Calculated properties

formula, symmetry, system, method, remark, result
W3RhB3, Cmcm, -, HSE06, -, DOS near EF (about ±0.4 eV) 0.314 states/eV per atom
trigonal Sc₂Pd₃Al, P3̄m1, -, HSE06, -, DOS near EF (about ±0.4 eV) 0.427 states/eV per atom
infinite-layer barium cuprate, -, "Se_{O}, 1 of 16 replaced", HISS, -, DOS near EF (about ±0.4 eV) 0.163 states/eV per atom
hexagonal tricobalt nitride, -, -, HSE06, doubtful: the cell isn't fully relaxed, DOS near EF (about ±0.4 eV) 0.204 states/eV per atom; spin polarization near the Fermi level -69.06 %; maximum atom-resolved spin moment 2.110 Bohr magnetons
Sc4Ga3Si, Pmm2, -, r2SCAN, -, DOS near EF (about ±0.4 eV) 0.663 states/eV per atom
rhombohedral Ta₂NiAl₃, R3̄m, "Ag_{Ni}, 1 of 4 replaced", PBEsol, -, DOS near EF (about ±0.4 eV) 0.487 states/eV per atom
cubic Mo₃Al₂C, P4₁32, -, SCAN, -, DOS near EF (about ±0.4 eV) 0.629 states/eV per atom
tetragonal VNi₂Al, P4/mmm, "neutral Va_{V}, simulation box of 32 atoms", LDA, -, DOS near EF (about ±0.4 eV) 0.860 states/eV per atom
monoclinic Ca₂Ag₂Al₃, C2/m, "Zn_{Ag}, 1 of 12 replaced", r2SCAN+SOC, -, DOS near EF (about ±0.4 eV) 0.438 states/eV per atom
trigonal NbW₂MoTe₈, P3m1, "neutral Mo_{W} (site 1 of 2), simulation box of 36 atoms", r2SCAN, -, DOS near EF (about ±0.4 eV) 0.303 states/eV per atom
monoclinic TiSTe, P2/m, -, rVV10, -, DOS near EF (about ±0.4 eV) 0.458 states/eV per atom
orthorhombic Sr₂Pt₅Ag₅, Pmmm, "Cu_{Ag} (12-fold site), 1 of 10 replaced", r2SCAN, -, DOS near EF (about ±0.4 eV) 0.352 states/eV per atom
Ti4Sb4TeSe3, C2, -, PBEsol, -, DOS near EF (about ±0.4 eV) 0.332 states/eV per atom; enthalpy of mixing ΔH_mix from the Immm end members TiSbTe and TiSbSe 12.31 meV per atom
tetragonal V₂WSi₂, P4/mbm, "Ge_{Si}, 1 of 12 replaced", HSE06, -, DOS near EF (about ±0.4 eV) 0.492 states/eV per atom
rhombohedral BaAu₆Si₈, R3̄, "Ga_{Si} (6-fold site), 1 of 16 replaced", r2SCAN, -, DOS near EF (about ±0.4 eV) 0.354 states/eV per atom
Nb3AsTe3, P63/m, "I substituting for Te, 1 in 18", r2SCAN+SOC, -, DOS near EF (about ±0.4 eV) 0.417 states/eV per atom
tetragonal NiIn₅, I4/mcm, -, r2SCAN+SOC, -, DOS near EF (about ±0.4 eV) 0.315 states/eV per atom
1T-tantalum disulfide, -, "Pb_{Ta}, 1 of 18 replaced", HSE06+D3(BJ), "doubtful: the cells may differ in a second way, such as a distortion that only some of them made, so their differences needn't come from the stated change", DOS near EF (about ±0.4 eV) 0.310 states/eV per atom
Co2Ni3Cu, P-3m1, "neutral Cu vacancy, 36-atom cell", PBEsol, -, DOS near EF (about ±0.4 eV) 1.258 states/eV per atom; spin polarization near the Fermi level -61.99 %; total spin moment per cell 30.63 Bohr magnetons; maximum atom-resolved spin moment 1.761 Bohr magnetons
HfTi3CN2, P1, -, HSE06, -, DOS near EF (about ±0.4 eV) 0.261 states/eV per atom
Zn3GeSb4, I-42m, "neutral Zn interstitial, 32-atom cell", PBEsol, -, DOS near EF (about ±0.4 eV) 0.372 states/eV per atom
rhombohedral BaNi₄O₈, R3̄m, "Mn_{Ni} (site 1 of 2), 1 of 8 replaced", PBEsol, "doubtful: the cells may differ in a second way, such as a distortion that only some of them made, so their differences needn't come from the stated change", DOS near EF (about ±0.4 eV) 0.512 states/eV per atom; spin polarization near the Fermi level 31.59 %
orthorhombic Rh₄Sn₅, Fmmm, -, PBEsol, -, DOS near EF (about ±0.4 eV) 0.422 states/eV per atom
monoclinic LaAg₈Zn₄, C2/m, -, HISS, -, DOS near EF (about ±0.4 eV) 0.337 states/eV per atom
orthorhombic SrCaAg₂, Pmma, "neutral Va_{Ca}, simulation box of 32 atoms", r2SCAN+D4+SOC, -, DOS near EF (about ±0.4 eV) 0.532 states/eV per atom
tetragonal Ta₂Ni₃, P4/nmm, "vanadium substitutional on Ta (10-fold site), 1 of 16 replaced", r2SCAN, -, DOS near EF (about ±0.4 eV) 0.480 states/eV per atom
triclinic Sr₃Ag₃Zn₇Ga, P1, distant pair, HSE06, -, DOS near EF (about ±0.4 eV) 0.367 states/eV per atom
Au2CuSn3, P6322, -, PBEsol, -, DOS near EF (about ±0.4 eV) 0.353 states/eV per atom
tetragonal BaPt₂Zn₄, P4₂/mnm, -, LDA, -, DOS near EF (about ±0.4 eV) 0.292 states/eV per atom
monoclinic Sc₂TiZnN, P2/m, "In_{Zn}, 1 of 6 replaced", HSE06, -, DOS near EF (about ±0.4 eV) 0.367 states/eV per atom
tetragonal BaAg₃Sn, I4mm, -, HSE06, -, DOS near EF (about ±0.4 eV) 0.336 states/eV per atom
rhombohedral LaRh₆Se₈, R3̄, "neutral Cᵢ, simulation box of 30 atoms", PBEsol, -, DOS near EF (about ±0.4 eV) 0.440 states/eV per atom